First-principles data

With HSE06+BSE, we obtain for Li$_3$AgH$_4$S$_4$ (space group No. 3) a refractive index at 589 nm including excitonic effects of 2.106. With PET-MAD-S 1.6 (machine-learned potential), we obtain for Mg$_2$TaPt$_3$ (space group No. 123) a bulk modulus K of 131 GPa.